We ran RPBE on P substituting for Cu at the metastable form of the coincidence interface of Al-terminated θ-CuAl2(001) with N-terminated WC-type TaN(0001) (one solute atom per 1.08 nm², matched at 3:15 surface cells, rotated by 15°, TaN strained by 0.1% and -3.7%) (remark: not checked against measurements; an idealized interface, with no sites tried inside the TaN; the clean interface may be only metastable; a lower structure may exist) and found that its solute segregation energy to the energetically preferred site from a substitutional site in bulk CuAl2 (negative if bound) is -0.90 eV.

When Ru-for-Cu substitution at the (112)[1-10] symmetric tilt grain boundary in the θ phase CuAl2 (one segregated atom for every 0.83 nm² of boundary) is calculated with GGA-PBEsol (remark: not checked against measurements), the solute segregation energy to the energetically preferred site from a substitutional site in bulk CuAl2 (negative if bound) is -0.84 eV.